First-principles data

When Fm-3m NiSi2(110)/F-43m BN(110) is calculated with r²SCAN+rVV10 (remark: this method failed a lab check: work of separation), the work of separation per unit area is 0.848 J/m2. When Pnma SrHfO3(001)/Pnma LaYO3(100) is calculated with r²SCAN+rVV10, the work of separation per unit area is 2.82 J/m2, the minimum interfacial distance is 2.08 Å and the dipole-induced potential shift at the interface is 0.358 eV. When Fm-3m SrF2(110)/R3c BiFeO3(11-20) is calculated with r²SCAN+rVV10, the work of separation per unit area is 0.938 J/m2, the minimum interfacial distance is 2.31 Å and the dipole-induced potential shift at the interface is -1.18 eV. We ran r²SCAN+rVV10 on Fm-3m LaS(100)/P63/mmc Ti3Al(0001) and found that its work of separation per unit area is 1.85 J/m2, its minimum interfacial distance is 2.53 Å and its work function of LaS minus that of Ti3Al is -2.38 eV. When P42/mnm RuO2(100)/Fm-3m CoSi2(110), lattice match 2 is calculated with r²SCAN+rVV10, the work of separation per unit area is 3.44 J/m2, the minimum interfacial distance is 1.72 Å and the work function of RuO2 minus that of CoSi2 is 0.779 eV. We ran r²SCAN+rVV10 on Fm-3m CsH(100)/Pcca BiGaO3(100) and found that its work of separation per unit area is 0.735 J/m2, its minimum interfacial distance is 1.91 Å and its dipole-induced potential shift at the interface is -1.10 eV. When F-43m CuCl(110)/F-43m AlP(110) is calculated with r²SCAN+rVV10, the work of separation per unit area is 1.35 J/m2, the minimum interfacial distance is 2.17 Å and the dipole-induced potential shift at the interface is -0.491 eV. We ran r²SCAN+rVV10 on 4H SiC(11-20) on I41/amd SrCu2O2(100) and found that its work of separation per unit area is 2.62 J/m2, its minimum interfacial distance is 1.69 Å and its dipole-induced potential shift at the interface is 2.71 eV.